Computed values

Within r2SCAN+U+rVV10, BiMnF₆ (P1̄) (remark: the magnetic order is undecided) is found to have a largest atomic magnetic moment of 3.29 Bohr magnetons, a magnetic polarization J of 0.41 T and a min(E_non-FM) − E_FM of 0.0 meV per magnetic atom. Within r2SCANh, Na₂Ga₂Te₃ (R32) is found to have a magnetic moment per atom of 0.00 μ_B/atom. Within r²SCAN, CoMnS₂ (P3m1) is found to have a V/N of 19.6 Å^3/atom. Within vdW-DF3-opt2, BiB₄N₄ (R3̄m) is found to have a theoretical density of 4.34 g/cc and a DOS at E_F of 0.099 per eV per atom.